crystal	symmetry	system	method	Os magnetic moment at the saddle point [Bohr magnetons]	relaxation volume at the saddle point [Å³]	shortest Os-Ti interatomic distance at the saddle point [Å]	shortest Os-Si interatomic distance at the saddle point [Å]
Ti5Si3	P6_3/mcm	Os diffusing interstitially	r2SCAN	0	16.9	2.38	2.97